Formula; Space group; Case; Functional; E_form [eV per atom]
MnClF₂; P4/mbm; -; r²SCAN+U; -2.19
ZnCa; Cmcm; -; r2SCAN; -0.25
NiMgCs₂O₄; I-4; -; r²SCAN+U; -1.52
LuCsI₄; I4₁/a; -; HSEsol; -1.50
Mn4WS8; Cm; -; r2SCAN; -0.79
Al₂KS₂I₃; P-1; non-spin-polarized; PBE; -1.05
SnNaAs; P6₃mc; -; r2SCAN; -0.38
Ga₃Co₅; Cmmm; -; r2SCAN; -0.14
Ga2SeS; P-3m1; -; r²SCAN+rVV10; -0.71
CrIr3; P63/mmc; -; r2SCAN; -0.21
K₂SiAs₂; Ibam; -; r²SCAN+rVV10; -0.58
Be₂Os₂La₂I; I4/mmm; -; r²SCAN+rVV10; -0.58
HClO; I-4; -; r²SCAN+D4; -0.41
UCo2Sn; Fm-3m; -; r2SCAN; -0.12
SnPbO₂; P4/nmm; -; r²SCAN+rVV10; -1.34
TiLi₄O₄; I4₁/a; -; r2SCAN; -2.48